Computed values

Task: estimate the ωB97M-V//ωB97X-D3(BJ) result for gaseous Mo(MeCp)(NO) (name: (methylcyclopentadienyl)(nitrosyl)molybdenum) (remark: a ground state's spin is unsure; spin-contaminated).
Answer: positive-ion energy change on relaxing from the neutral's geometry -0.24 eV

Task: estimate the ωB97M-V//ωB97X-D3(BJ) result for gaseous YCl2Br (name: bromodichloroyttrium).
Answer: positive-ion energy change on relaxing from the neutral's geometry -0.76 eV and ΔE_relax (anion, neutral geometry → anion geometry) -0.12 eV

Task: estimate the ωB97M-V//ωB97X-D3(BJ) result for gaseous [TaCl5]2 (name: tantalum pentachloride dimer).
Answer: positive-ion energy change on relaxing from the neutral's geometry -1.22 eV and ΔE_relax (anion, neutral geometry → anion geometry) -0.36 eV

Task: estimate the ωB97M-V//ωB97X-D3(BJ) result for gaseous cyclohexene.
Answer: positive-ion energy change on relaxing from the neutral's geometry -0.27 eV

Q: What does ωB97M-V//ωB97X-D3(BJ) give for gaseous Ti(C5Me5) (name: (pentamethylcyclopentadienyl)titanium) (remark: a ground state's spin is unsure)?
A: The positive-ion energy change on relaxing from the neutral's geometry is -0.06 eV and the ΔE_relax (anion, neutral geometry → anion geometry) is -0.06 eV.

Q: What does ωB97M-V//ωB97X-D3(BJ) give for gaseous CF3OCF3 (name: bis(trifluoromethyl) ether)?
A: The positive-ion energy change on relaxing from the neutral's geometry is -1.09 eV.

Q: What does ωB97M-V//ωB97X-D3(BJ) give for gaseous VOCl (name: chlorooxovanadium)?
A: The positive-ion energy change on relaxing from the neutral's geometry is -0.62 eV and the ΔE_relax (anion, neutral geometry → anion geometry) is -0.14 eV.

Task: estimate the ωB97M-V//ωB97X-D3(BJ) result for gaseous acnac (name: the neutral radical of the 4-methylamino-3-penten-2-onato ligand).
Answer: energy of the optimised, rearranged cation relative to the vertically ionised molecule -2.79 eV and ΔE_relax (anion, neutral geometry → anion geometry) -0.45 eV

Task: estimate the ωB97M-V//ωB97X-D3(BJ) result for gaseous Ga(NEtMe)2 (name: bis(ethylmethylamido)gallium).
Answer: positive-ion energy change on relaxing from the neutral's geometry -1.33 eV and ΔE_relax (anion, neutral geometry → anion geometry) -0.60 eV

Q: What does ωB97M-V//ωB97X-D3(BJ) give for gaseous AlEt2Cl (name: chlorodiethylaluminium)?
A: The positive-ion energy change on relaxing from the neutral's geometry is -0.60 eV.

Task: estimate the ωB97M-V//ωB97X-D3(BJ) result for gaseous SiO(OH)2 (name: dihydroxooxosilicon).
Answer: positive-ion energy change on relaxing from the neutral's geometry -0.60 eV

Q: What does ωB97M-V//ωB97X-D3(BJ) give for gaseous VO(NH2)2 (name: diamidooxovanadium)?
A: The positive-ion energy change on relaxing from the neutral's geometry is -0.36 eV and the ΔE_relax (anion, neutral geometry → anion geometry) is -0.38 eV.

Task: estimate the ωB97M-V//ωB97X-D3(BJ) result for gaseous SiOF (name: fluorooxosilicon).
Answer: positive-ion energy change on relaxing from the neutral's geometry -0.87 eV and ΔE_relax (anion, neutral geometry → anion geometry) -0.31 eV

Task: estimate the ωB97M-V//ωB97X-D3(BJ) result for gaseous LuBr2 (name: lutetium dibromide).
Answer: positive-ion energy change on relaxing from the neutral's geometry -0.13 eV and ΔE_relax (anion, neutral geometry → anion geometry) -0.21 eV

Task: estimate the ωB97M-V//ωB97X-D3(BJ) result for gaseous MoEt (name: ethylmolybdenum).
Answer: energy of the optimised, rearranged cation relative to the vertically ionised molecule -0.47 eV and ΔE_relax (anion, neutral geometry → anion geometry) -0.01 eV

Task: estimate the ωB97M-V//ωB97X-D3(BJ) result for gaseous Mo(CO)(PH3) (name: carbonyl(phosphine)molybdenum) (remark: a ground state's spin is unsure; the neutral has a lower form).
Answer: positive-ion energy change on relaxing from the neutral's geometry -0.77 eV

Task: estimate the ωB97M-V//ωB97X-D3(BJ) result for gaseous HfOI (name: iodooxohafnium).
Answer: positive-ion energy change on relaxing from the neutral's geometry -0.07 eV and ΔE_relax (anion, neutral geometry → anion geometry) -0.14 eV

Task: estimate the ωB97M-V//ωB97X-D3(BJ) result for gaseous In(C5Me5) (name: (pentamethylcyclopentadienyl)indium).
Answer: positive-ion energy change on relaxing from the neutral's geometry -0.43 eV

Task: estimate the ωB97M-V//ωB97X-D3(BJ) result for gaseous SnMe3(OCH2CF3) (name: trimethyl(2,2,2-trifluoroethoxo)tin).
Answer: positive-ion energy change on relaxing from the neutral's geometry -0.72 eV

Task: estimate the ωB97M-V//ωB97X-D3(BJ) result for gaseous ZnCl2(NH3) (name: amminedichlorozinc).
Answer: positive-ion energy change on relaxing from the neutral's geometry -0.83 eV and ΔE_relax (anion, neutral geometry → anion geometry) -0.36 eV

Task: estimate the ωB97M-V//ωB97X-D3(BJ) result for gaseous MoCl(OH) (name: chloro(hydroxo)molybdenum).
Answer: positive-ion energy change on relaxing from the neutral's geometry -0.40 eV and ΔE_relax (anion, neutral geometry → anion geometry) -0.39 eV

Task: estimate the ωB97M-V//ωB97X-D3(BJ) result for gaseous TiHCl2 (name: dichlorohydridotitanium) (remark: a ground state's spin is unsure).
Answer: positive-ion energy change on relaxing from the neutral's geometry -0.51 eV

Q: What does ωB97M-V//ωB97X-D3(BJ) give for gaseous RuI(CO) (name: carbonyliodoruthenium) (remark: a ground state's spin is unsure)?
A: The positive-ion energy change on relaxing from the neutral's geometry is -0.59 eV and the ΔE_relax (anion, neutral geometry → anion geometry) is -0.17 eV.

Task: estimate the ωB97M-V//ωB97X-D3(BJ) result for gaseous BMe3(AsH3) (name: (arsine)trimethylboron).
Answer: positive-ion energy change on relaxing from the neutral's geometry -1.11 eV

Task: estimate the ωB97M-V//ωB97X-D3(BJ) result for gaseous Lu(OH)3 (name: trihydroxolutetium).
Answer: positive-ion energy change on relaxing from the neutral's geometry -0.64 eV and ΔE_relax (anion, neutral geometry → anion geometry) -0.23 eV

Task: estimate the ωB97M-V//ωB97X-D3(BJ) result for gaseous MgF2 (name: magnesium difluoride).
Answer: positive-ion energy change on relaxing from the neutral's geometry -0.81 eV and ΔE_relax (anion, neutral geometry → anion geometry) -0.28 eV

Q: What does ωB97M-V//ωB97X-D3(BJ) give for gaseous AsH(NH2) (name: amidohydridoarsenic)?
A: The positive-ion energy change on relaxing from the neutral's geometry is -0.29 eV and the ΔE_relax (anion, neutral geometry → anion geometry) is -0.50 eV.

Q: What does ωB97M-V//ωB97X-D3(BJ) give for gaseous PH(NMe2) (name: (dimethylamido)hydridophosphorus)?
A: The positive-ion energy change on relaxing from the neutral's geometry is -0.22 eV and the ΔE_relax (anion, neutral geometry → anion geometry) is -0.57 eV.

Task: estimate the ωB97M-V//ωB97X-D3(BJ) result for gaseous MoO2I (name: iododioxomolybdenum).
Answer: positive-ion energy change on relaxing from the neutral's geometry -0.27 eV

Q: What does ωB97M-V//ωB97X-D3(BJ) give for gaseous Ga(NMe2) (name: (dimethylamido)gallium)?
A: The positive-ion energy change on relaxing from the neutral's geometry is -0.51 eV.

Q: What does ωB97M-V//ωB97X-D3(BJ) give for gaseous Pt(CO)3(PH3) (name: tricarbonyl(phosphine)platinum)?
A: The positive-ion energy change on relaxing from the neutral's geometry is -0.81 eV.

Q: What does ωB97M-V//ωB97X-D3(BJ) give for gaseous HOCl (name: hypochlorous acid)?
A: The positive-ion energy change on relaxing from the neutral's geometry is -0.22 eV.